tetragonal PbF₄(001)/hexagonal LiO(101̄2) junction
functional: r²SCAN+rVV10 with HSE06 band edges
valence offset (film less substrate): -2.75 eV
conduction offset (film less substrate): -3.36 eV

cubic InAs(110)/monoclinic Ba₂TiO₄(101̄) junction
functional: r²SCAN+rVV10 with HSE06 band edges
valence offset (film less substrate): 2.54 eV
conduction offset (film less substrate): -2.94 eV

tetragonal Pr₂O₂Te(103)/cubic Mg₂Ge(111) junction
functional: r²SCAN+rVV10 with HSE06 band edges
remark: 4f levels left out
valence offset (film less substrate): -1.44 eV
conduction offset (film less substrate): 0.39 eV

defect chalcopyrite ZnAl₂Se₄(100)/cubic CsPbF₃(100) junction
functional: r²SCAN+rVV10 with HSE06 band edges
valence offset (film less substrate): -3.13 eV

α-B₆O(0001)/wolframite-type InNbO₄(010) junction
functional: r²SCAN+rVV10 with HSE06 band edges
valence offset (film less substrate): 1.71 eV
conduction offset (film less substrate): -0.36 eV

triclinic Nb₂Se₉(010)/InSe(0001) (P6₃/mmc) junction
functional: r²SCAN+rVV10 with HSE06 band edges
valence offset (film less substrate): -0.15 eV
conduction offset (film less substrate): 0.22 eV

hexagonal AlN(112̄0)/trigonal SiO₂(101̄0) junction
functional: r²SCAN+rVV10 with HSE06 band edges
valence offset (film less substrate): 2.52 eV
conduction offset (film less substrate): 0.30 eV

rhombohedral NaYS₂(0001)/orthorhombic InS(010) junction
functional: r²SCAN+rVV10 with HSE06 band edges
valence offset (film less substrate): 1.50 eV
conduction offset (film less substrate): 2.79 eV

orthorhombic MgB₇(001)/monoclinic BaBiO₃(001) junction
functional: r²SCAN+rVV10 with HSE06 band edges
valence offset (film less substrate): 0.11 eV
conduction offset (film less substrate): 1.68 eV

I-42m Cu2CdGeTe4(103) on R3m MoS2(0001)
functional: r²SCAN+rVV10 with HSE06 band edges
valence offset (film less substrate): 0.85 eV
conduction offset (film less substrate): -0.03 eV

monoclinic Bi₂Se₃O₁₀(111̄)/chalcopyrite AgAlTe₂(110) junction
functional: r²SCAN+rVV10 with HSE06 band edges
valence offset (film less substrate): -3.51 eV

tetragonal Cu₂HgSiTe₄(001)/spinel ZnRh₂O₄(100) junction
functional: r²SCAN+rVV10 with HSE06 band edges
valence offset (film less substrate): 0.93 eV
conduction offset (film less substrate): -1.31 eV

orthorhombic AlInN₂(110) [wurtzite (10-10)]/γ-Ca₂GeO₄(100) junction
functional: r²SCAN+rVV10 with HSE06 band edges
valence offset (film less substrate): 1.99 eV
conduction offset (film less substrate): -0.94 eV

C2/c ZnSiO3(110) on Fm-3m HfO2(111)
functional: r²SCAN+rVV10 with HSE06 band edges
valence offset (film less substrate): -1.22 eV
conduction offset (film less substrate): -1.10 eV

chalcopyrite-type ZnSnSb₂(110)/chalcopyrite AgAlTe₂(110) junction, lattice match 3
functional: r²SCAN+rVV10
remark: this method missed its lab check
valence offset (film less substrate): 0.76 eV
conduction offset (film less substrate): -0.76 eV

R-3c TeO3(10-11) on P42/mnm MgTa2O6(100)
functional: r²SCAN+rVV10 with HSE06 band edges
valence offset (film less substrate): -0.30 eV
conduction offset (film less substrate): -1.59 eV

hexagonal InGaO₃(112̄0)/cubic SrZrO₃(100) junction
functional: r²SCAN+rVV10 with HSE06 band edges
valence offset (film less substrate): 0.48 eV
conduction offset (film less substrate): -1.07 eV

PbFCl-type LaSF(001)/monoclinic Ba₂ZnO₃(001) junction
functional: r²SCAN+rVV10 with HSE06 band edges
valence offset (film less substrate): 0.69 eV
conduction offset (film less substrate): -1.43 eV

polar orthorhombic ZrO₂(100)/rhombohedral Ga₂O₃(011̄2) junction
functional: r²SCAN+rVV10 with HSE06 band edges
valence offset (film less substrate): -0.41 eV
conduction offset (film less substrate): 0.45 eV
experiment: the interface of ZrO2 with Ga2O3: valence band offset = 0.3 eV (ZrO2's edge is the higher, single crystal, ZrO2 by ALD, XPS Kraut method); the interface of ZrO2 with Ga2O3 (β): conduction band offset = 1.2 eV (in size, (-201) face, ZrO2 by ALD)

I-42m Cu2CdGeTe4(001) on Fd-3m ZnGa2O4(100)
functional: r²SCAN+rVV10 with HSE06 band edges
valence offset (film less substrate): 3.25 eV
conduction offset (film less substrate): -0.64 eV

HfO₂(001) (Pbca)/SiO₂(110) (I4̄2d) junction
functional: r²SCAN+rVV10 with HSE06 band edges
valence offset (film less substrate): 0.88 eV
conduction offset (film less substrate): -0.93 eV

tetragonal PbTiO₃(100)/orthorhombic SrHfO₃(010) junction
functional: r²SCAN+rVV10 with HSE06 band edges
valence offset (film less substrate): 1.24 eV
conduction offset (film less substrate): -1.65 eV

tetragonal Sr₂TiO₄(110)/monoclinic La₂SiO₅(100) junction
functional: r²SCAN+rVV10 with HSE06 band edges
valence offset (film less substrate): 0.80 eV
conduction offset (film less substrate): -1.90 eV

orthorhombic MoO₃(100)/B1 HoN(100) junction
functional: r²SCAN+rVV10 with HSE06 band edges
remark: 4f levels left out
valence offset (film less substrate): -2.44 eV
conduction offset (film less substrate): -0.07 eV

cubic ZnS(110)/rhombohedral NaYS₂(101̄4) junction
functional: r²SCAN+rVV10 with HSE06 band edges
valence offset (film less substrate): 0.54 eV
conduction offset (film less substrate): 0.76 eV

tetragonal AgInSe₂(103)/tetragonal CuGaTe₂(103) junction, lattice match 2
functional: r²SCAN+rVV10 with HSE06 band edges
remark: not checked against measurements
valence offset (film less substrate): -0.68 eV
conduction offset (film less substrate): -1.00 eV

tetragonal SnO₂(110)/SiC(110) (F4̄3m) junction
functional: r²SCAN+rVV10 with HSE06 band edges
valence offset (film less substrate): -1.79 eV
conduction offset (film less substrate): -1.16 eV

tetragonal In₂S₃(001)/orthorhombic SrH₂(100) junction
functional: r²SCAN+rVV10 with HSE06 band edges
valence offset (film less substrate): -0.14 eV
conduction offset (film less substrate): -2.42 eV

InSe(0001) (P6̄m2)/t-HfO₂(101) junction
functional: r²SCAN+rVV10 with HSE06 band edges
valence offset (film less substrate): 2.45 eV
conduction offset (film less substrate): -2.75 eV

cubic Cu₃TaS₄(100)/B1 LuN(100) junction
functional: r²SCAN+rVV10 with HSE06 band edges
valence offset (film less substrate): -1.32 eV
conduction offset (film less substrate): 0.47 eV

cubic InP(110)/tetragonal CdGeAs₂(110) junction
functional: r²SCAN+rVV10
remark: not checked against measurements
valence offset (film less substrate): -0.41 eV
conduction offset (film less substrate): 0.52 eV

Cmc21 Si2N2O(110) on 4H SiC(11-20)
functional: r²SCAN+rVV10 with HSE06 band edges
valence offset (film less substrate): -1.95 eV
conduction offset (film less substrate): 1.56 eV